Calculated properties

LuNiO3 in P21/c, at 600 K by r2SCAN+U → lattice thermal conductivity 3.1 W/(m K), isotopically pure lattice thermal conductivity 3.1 W/(m K), lattice thermal conductivity in 100 nm grains 2.6 W/(m K), lattice thermal diffusivity 0.83 mm²/s, isochoric heat capacity 3.76 MJ/(m³ K), heat capacity weighted anharmonic linewidth percent of frequency 4.0
BaCaS2 in R-3m, at 600 K by r2SCAN+rVV10 → lattice thermal conductivity (a) 2.5 W/(m K), lattice thermal conductivity (b) 2.5 W/(m K), lattice thermal conductivity (c) 2.2 W/(m K)
tetragonal SrBe2N2 in I4/mcm, tetragonal, T/K = 300 by r²SCAN → lattice thermal conductivity 16 W/(m K), isotopically pure lattice thermal conductivity 16 W/(m K), lattice thermal conductivity in 100 nm grains 11 W/(m K), lattice thermal diffusivity 7.1 mm²/s, isochoric heat capacity 2.18 MJ/(m³ K), heat capacity weighted anharmonic linewidth percent of frequency 1.2
orthorhombic Bi2CoRuO8 in Cmmm, orthorhombic, T/K = 600 by r2SCAN+U → lattice thermal conductivity (a) 5.8 W/(m K), lattice thermal conductivity (b) 5.0 W/(m K), lattice thermal conductivity (c) 5.8 W/(m K)